| compound | symmetry | functional | density of states within about 0.2 eV of the Fermi level [states/eV per atom] | spin polarisation near the Fermi level [%] | largest spin moment on one atom [μB] |
|---|---|---|---|---|---|
| VNbO$_4$ | #65 | DFT-PBE | 0.557 | 84.31 | 1.598 |